With HISS, we obtain for H interstitial near the amorphous HfO$_2$/amorphous In$_2$O$_3$ interface (6.8 Å into the amorphous In2O3 from interface 2, bonded to 1 O at charge +1, bonded to 2 In at charge -1) (remark: one site in one model; shallow levels aren't counted) a most stable charge state over the full E$_F$ range of the a-In$_2$O$_3$ bandgap of 1 e.